Computed values

Within r2SCAN+SOC, W2TeSe3 in P-6m2 is found to have a spin-splitting energy ΔE (VB) of 390 meV and a conduction-band spin splitting of 7 meV. Ba3(SeO3)2Br2 in C2/c, #15 was studied in r2SCAN+SOC, where its spin-splitting energy ΔE (VB) equals 0.00 meV, its α (VB spin splitting) equals 0.00 eV Å, its conduction-band spin splitting equals 0.00 meV and its coefficient α of the linear-in-k spin splitting in the conduction band equals 0.00 eV Å. Within r2SCAN+SOC, InSiSe3 in C2/m, #12 is found to have a spin-splitting energy ΔE (VB) of 0.00 meV, an α (VB spin splitting) of 0.00 eV Å, a conduction-band spin splitting of 0.00 meV and a coefficient α of the linear-in-k spin splitting in the conduction band of 0.00 eV Å. C5H5NS in P2_1/c, #14 was studied in r2SCAN+SOC, where its spin-splitting energy ΔE (VB) equals 0.00 meV, its α (VB spin splitting) equals 0.00 eV Å, its conduction-band spin splitting equals 0.00 meV and its coefficient α of the linear-in-k spin splitting in the conduction band equals 0.00 eV Å. Cs5H4Br in C2/m was studied in r2SCAN+SOC, where its spin-splitting energy ΔE (VB) equals 0.00 meV, its α (VB spin splitting) equals 0.00 eV Å, its conduction-band spin splitting equals 0.00 meV and its coefficient α of the linear-in-k spin splitting in the conduction band equals 0.00 eV Å. Within r2SCAN+SOC, Cs3Ca2I2Br5 in I4/mmm, #139 is found to have a spin-splitting energy ΔE (VB) of 0.00 meV, an α (VB spin splitting) of 0.00 eV Å, a conduction-band spin splitting of 0.00 meV and a coefficient α of the linear-in-k spin splitting in the conduction band of 0.00 eV Å. BaV2TeO8 in P21/c was studied in r2SCAN+SOC, where its spin-splitting energy ΔE (VB) equals 0.00 meV, its α (VB spin splitting) equals 0.00 eV Å, its conduction-band spin splitting equals 0.00 meV and its coefficient α of the linear-in-k spin splitting in the conduction band equals 0.00 eV Å. Sr2GeTe4 in Ama2, #40 was studied in r2SCAN+SOC, where its spin-splitting energy ΔE (VB) equals 0.00 meV, its α (VB spin splitting) equals 0.15 eV Å and its conduction-band spin splitting equals 0.00 meV.